| compound | case | method | remark | result |
|---|---|---|---|---|
| initially bare Au(100), after adsorbing 11.9 S per nm² | 1.34 nm² cell | r2SCAN+rVV10 | a rebuilt layer, which a real surface needn't reach; this method missed its lab check on level shifts | work function Φ 6.01 eV; change in work function from the unmodified surface 0.89 eV |
| hydroxylated monoclinic HfO2(-111) surface (2.3 terminal OH/nm², 2.3 bridging OH/nm²) | O atom (bonded to N, and to Hf of the surface) of intact adsorbed Co(CO)3(NO), coverage 0.76 per nm² | r2SCAN on r2SCAN+rVV10 geometries | a bond of the surface opens | ground-state Bader charge of O -0.65 e; final-state Bader charge of O, including the core-hole charge -0.48 e; Bader electrons gained by the adsorbate upon core-hole creation (overestimates the charge transfer) 0.21 |